Calculated properties

Formula, Symmetry, Case, Method, Remark, Result
MgAuCu2, I4/mmm, -, HSEsol+SOC, -, density of states within about 0.2 eV of the Fermi level 0.243 states/eV per atom; mean Fermi velocity 12.93 10⁵ m/s
Li2TeF6, P-31m, "(10-11) surface, 9.6 Å film", r2SCAN, -, ionization energy 7.38 eV
ScNiAlO₄, Imma, "neutral O monovacancy (4-fold site), simulation box of 28 atoms", r2SCAN, not the ground state, theoretical widest gap near the Fermi level 0.918 eV; theoretical gap between filled and empty levels 0.918 eV
AuGaTe₂, I4̄2d, -, PET-OMat-S+D3(BJ) (machine-learned potential), -, elastic constant C44 26.02 GPa; highest zone-centre vibration of the computed cell 197.3 cm⁻¹; Poisson's ratio (Hill average) 0.337; longitudinal speed of sound in a polycrystal 3.286 km/s; transverse speed of sound in a polycrystal 1.630 km/s; elastic Debye temperature 175.5 K
TaRh₂Al, I4/mmm, "(100)-oriented surface, t_film = 8.1 Å", mBEEF, -, theoretical band gap 0.00 eV
SrNb₅O₈, P4/m, "Ta-for-Nb substitution (4-fold site), substitution level 1/10", HSE06, -, substitution energy -0.03 eV
A15 Nb₃Pt, Pm3̄n, "Cu-for-Nb substitution, substitution level 1/24", PBEsol, -, substitution energy 0.66 eV
stannite-type Cu₂HgSiTe₄, -, "Re-for-Hg substitution, substitution level 1/5", r2SCAN, -, lattice constant a 6.093 Å; lattice constant c 11.95 Å; mean distance from the doped site to its 4 nearest neighbours 2.584 Å; change in volume per atom -0.961 %
CsGaBr₄, Pnma, "(001)-oriented surface, t_film = 10.0 Å", PBEsol, -, ionization energy 7.01 eV
TaMoS₂Se₂, P2/m, "atomically thin sheet, 1 ML", PET-MAD-S 1.6 (machine-learned potential), doubtful: it includes the strain energy of another functional's geometry, formation energy -0.96 eV per atom
NaCaNi₄In₄, P1̄, -, HSE06, -, volume 20.0 Å³ per atom
A15 Nb₃Au, -, "Rh-for-Au substitution, substitution level 1/8", HSE12s, -, density of states within about 0.4 eV of the Fermi level 0.966 states/eV per atom